{"compound": "one excess Pt atom in hydrogenated a-SiN at 20 at.% H", "system": "net charge 0, mean of per-cell minimum-energy sites", "method": "DFT-r2SCAN", "remark": "not checked against measurements; the glass is a bond-switching model; the glass settled further in some cells", "E_sol vs. bulk Pt [eV]": 0.20, "formation energy with μ_Pt set to the energy of an isolated Pt atom [eV]": -5.47}
{"compound": "titanium carbosilicide", "space_group": "No. 194", "system": "palladium at the titanium position, energetically preferred site among the inequivalent ones", "method": "optB86b-vdW on r²SCAN geometries", "remark": "not checked against measurements", "dissolution energy of Pd with elemental bulk Pd and Ti as reference states [eV]": 2.96}
{"compound": "rhodium monosilicide", "space_group": "No. 62", "system": "palladium at the rhodium position", "method": "PBEsol on r²SCAN geometries", "remark": "not checked against measurements", "dissolution energy of Pd with elemental bulk Pd and Rh as reference states [eV]": 0.45}
{"compound": "Ni_i in amorphous GeO2", "system": "net charge 0, mean of per-cell minimum-energy sites", "method": "HSE06 on r²SCAN geometries", "remark": "not checked against measurements; a learned potential made the glass", "formation energy with μ_Ni set to the energy of an isolated Ni atom [eV]": -3.22}
{"compound": "IrSi", "space_group": "Pnma", "system": "Ca on Si's site", "method": "RPBE on r²SCAN geometries", "remark": "not checked against measurements; may not be converged with the cell's size", "dissolution energy of Ca with elemental bulk Ca and Si as reference states [eV]": 2.75}
{"compound": "strontium interstitial in amorphous hydrogenated silicon, 10 at.% hydrogen", "system": "net charge 0, mean of per-cell minimum-energy sites", "method": "HSE06 on r²SCAN geometries", "remark": "not checked against measurements; a learned potential made the glass; the glass settled further in some cells", "formation energy with μ_Sr set to the energy of an isolated Sr atom [eV]": -3.21}
{"compound": "Co_i in amorphous ZrSiO4", "system": "q = +1, midgap Fermi level, mean over the most stable site in each supercell", "method": "HSE06 on r²SCAN geometries", "remark": "not checked against measurements; a learned potential made the glass", "formation energy with μ_Co set to the energy of an isolated Co atom [eV]": -3.36}
{"compound": "ditantalum carbide", "space_group": "No. 164", "system": "rhenium at the tantalum position", "method": "PBEsol on r²SCAN geometries", "remark": "not checked against measurements", "dissolution energy of Re with elemental bulk Re and Ta as reference states [eV]": 1.10}
{"compound": "tantalum(IV) carbide", "space_group": "No. 225", "system": "hafnium at the tantalum position, element-rich limits at μi = μi(pure element) or where a vacancy formation energy reaches zero, other compounds neglected", "method": "DFT-r2SCAN", "remark": "not checked against measurements", "Hf impurity formation energy in the Ta-rich limit, referenced to bulk Hf [eV]": -1.86, "Hf impurity formation energy in the C-rich limit, referenced to bulk Hf [eV]": -2.49}
{"compound": "niobium(III) nitride", "space_group": "No. 187", "system": "titanium interstitial", "method": "DFT-r2SCAN", "remark": "not checked against measurements", "Ti defect formation energy (reference: elemental bulk Ti) [eV]": 9.63}
{"compound": "interstitial Ag atom in OSG (SiCOH) with two methyl groups per three Si atoms", "system": "q = -1, midgap Fermi level, mean over the most stable site in each supercell", "method": "r²SCAN+rVV10 on r²SCAN geometries", "remark": "not checked against measurements; the glass is a bond-switching model", "E_sol vs. bulk Ag [eV]": 4.14, "formation energy with μ_Ag set to the energy of an isolated Ag atom [eV]": 0.97}
{"compound": "Zn_i in amorphous Ti35Al15N50", "system": "relaxation started from the biggest holes in the network, averaged over sites", "method": "PBEsol on r²SCAN geometries", "remark": "not checked against measurements; a learned potential made the glass", "E_sol vs. bulk Zn [eV]": 1.06}
{"compound": "gold dialuminide", "space_group": "No. 225", "system": "iron at the gold position", "method": "PBEsol on r²SCAN geometries", "remark": "not checked against measurements", "dissolution energy of Fe with elemental bulk Fe and Au as reference states [eV]": 1.33}
{"compound": "tungsten mononitride", "space_group": "No. 221", "system": "cadmium at the tungsten position", "method": "DFT-r2SCAN", "remark": "not checked against measurements", "dissolution energy of Cd with elemental bulk Cd and W as reference states [eV]": 4.25}
{"compound": "Ta2N", "space_group": "P-31m", "system": "Be on Ta's site, rich limits set by the pure elements or spontaneous vacancies, ignoring other compounds", "method": "PBEsol on r²SCAN geometries", "remark": "not checked against measurements", "Be impurity formation energy in the Ta-rich limit, referenced to bulk Be [eV]": 2.30, "Be impurity formation energy in the N-rich limit, referenced to bulk Be [eV]": 0.72}
{"compound": "TaTiN2", "space_group": "No. 141", "system": "antimony interstitial, ordered phase of the alloy", "method": "RPBE on r²SCAN geometries", "remark": "not checked against measurements; it pushes an atom of N off its site", "Sb defect formation energy (reference: elemental bulk Sb) [eV]": 11.92}